tetragonal intermetallic YAuIn2 (space group No. 139) was studied in r2SCAN, where its absorption of a small sphere in water (400 to 700 nm) equals 16 μm²/μm³ and its absorption of a small sphere in water (700 to 1350 nm) equals 2.8 μm²/μm³. monoclinic intermetallic Ag3Ga2Al2 (space group No. 12) was studied in r2SCAN, where its absorption of a small sphere in water (400 to 700 nm) equals 10 μm²/μm³ and its absorption of a small sphere in water (700 to 1350 nm) equals 4.2 μm²/μm³. Within r2SCAN, orthorhombic intermetallic Ca2IrPtAl4 (space group No. 38) is found to have an absorption of a small sphere in water (400 to 700 nm) of 25 μm²/μm³ and an absorption of a small sphere in water (700 to 1350 nm) of 5.9 μm²/μm³. orthorhombic tantalum tungsten germanide (Ta2WGe6) (space group No. 21) was studied in r2SCAN, where its absorption of a small sphere in water (400 to 700 nm) equals 7.5 μm²/μm³ and its absorption of a small sphere in water (700 to 1350 nm) equals 3.5 μm²/μm³. tetragonal intermetallic LaNiAgSn2 (space group No. 129) was studied in r2SCAN, where its absorption of a small sphere in water (400 to 700 nm) equals 18 μm²/μm³ and its absorption of a small sphere in water (700 to 1350 nm) equals 7.7 μm²/μm³. Within r2SCAN, AgAu2Zn6 (space group C2/m) is found to have an absorption of a small sphere in water (400 to 700 nm) of 17 μm²/μm³ and an absorption of a small sphere in water (700 to 1350 nm) of 2.1 μm²/μm³. Within r2SCAN, orthorhombic intermetallic Sc3Al (space group No. 71) is found to have an absorption of a small sphere in water (400 to 700 nm) of 18 μm²/μm³ and an absorption of a small sphere in water (700 to 1350 nm) of 6.0 μm²/μm³. tetragonal intermetallic CaNb2Ga4 (space group No. 139) was studied in r2SCAN, where its absorption of a small sphere in water (400 to 700 nm) equals 13 μm²/μm³ and its absorption of a small sphere in water (700 to 1350 nm) equals 6.9 μm²/μm³. Within r2SCAN, hexagonal scandium rhodium selenide (Sc6RhSe2) (space group No. 189) is found to have an absorption of a small sphere in water (400 to 700 nm) of 20 μm²/μm³ and an absorption of a small sphere in water (700 to 1350 nm) of 5.4 μm²/μm³. orthorhombic strontium niobium oxide (SrNbO3) (space group No. 63) was studied in r2SCAN, where its absorption of a small sphere in water (400 to 700 nm) equals 19 μm²/μm³ and its absorption of a small sphere in water (700 to 1350 nm) equals 15 μm²/μm³. Within r2SCAN, Ca2Pt3CuAs4 (space group P-4m2) is found to have an absorption of a small sphere in water (400 to 700 nm) of 24 μm²/μm³ and an absorption of a small sphere in water (700 to 1350 nm) of 5.7 μm²/μm³. Within r2SCAN, monoclinic intermetallic Ta2Nb3 (space group No. 12) is found to have an absorption of a small sphere in water (400 to 700 nm) of 15 μm²/μm³ and an absorption of a small sphere in water (700 to 1350 nm) of 4.2 μm²/μm³.